{"compound": "hexagonal HfAuAl", "space_group": "P-6m2, #187", "method": "RPA@r2SCAN", "total energy with respect to the F-43m structure [meV atom⁻¹]": -11.24}